First-principles data

Within r2SCAN-L, the point defect Ta_Hf (15-fold site) in Hf2Ni12P7 (#174) (substitution level 1/4) (remark: doubtful: it includes the strain energy of another functional's geometry) is found to have an energy of substitution of 1.58 eV. Within r2SCAN+D3(BJ), the point defect Sn_In (site 1 of 5) in In5Ga3Te2Se6 (#1) (substitution level 1/10) is found to have an energy of substitution of 1.42 eV. Within r2SCAN+SOC, Lu substituting for Sc in Sc3Ir2Ga3 (P31m) (1 in 9) (remark: doubtful: it includes the strain energy of another functional's geometry) is found to have an energy of substitution of 0.13 eV. Within PBEsol, the point defect Pb_Ga (site 2 of 3) in GaAlO3 (#8) (substitution level 1/9) is found to have an energy of substitution of 3.40 eV. The point defect Mo_Ta in M'-type yttrium orthotantalate (substitution level 1/4) was studied in GAM (remark: doubtful: it includes the strain energy of another functional's geometry), where its energy of substitution equals 3.50 eV. Within PET-OMat-S (machine-learned potential), the point defect Hf_Sb in Rb3SbF6 (#146) (substitution level 1/4) is found to have an energy of substitution of -6.00 eV. Nb substituting for Cr in CoCrO4 (C2/c) (1 in 6) was studied in r2SCAN, where its energy of substitution equals -1.92 eV. Within r2SCAN+rVV10, Ga substituting for Al in ScAu2Al (Fm-3m) (1 in 8) is found to have an energy of substitution of 0.33 eV. The point defect Se_B in Nb3B2 (#127) (substitution level 1/12) was studied in HSE06, where its energy of substitution equals 1.44 eV. The point defect Bi_Mg in layered hexagonal MgMoN2 (substitution level 1/8) was studied in SevenNet-0 (machine-learned potential), where its energy of substitution equals 5.28 eV. Within HSE06, the point defect Sb_Ru in Ru2Al3 (#139) (substitution level 1/10) is found to have an energy of substitution of 3.79 eV. Within HSE06, the point defect Li_Ag (next to 4 Ag, 5 Al and 4 Cu) in Ag3CuAl3 (#107) (substitution level 1/15) is found to have an energy of substitution of -0.52 eV. Within r2SCAN, the point defect Sb_Sc in ScTaN2 (#194) (substitution level 1/8) (remark: doubtful: it includes the strain energy of another functional's geometry) is found to have an energy of substitution of 8.46 eV. Cd substituting for Ca in CaRhGe3 (I4mm) (1 in 5) was studied in PET-OMAD-S (machine-learned potential), where its energy of substitution equals 2.78 eV. Sn substituting for Si in Zr2Ge3SiN8 (R3m) (1 in 4) was studied in PET-OMat-S (machine-learned potential), where its energy of substitution equals 2.01 eV. Within HSE06, the point defect Sb_Se (site 1 of 4) in Zn3In2Se6 (#146) (substitution level 1/18) (remark: doubtful: it includes the strain energy of another functional's geometry) is found to have an energy of substitution of 2.57 eV.